Calculated properties

With RPBE, we obtain for Cu(111) a vacuum work function of 4.60 eV.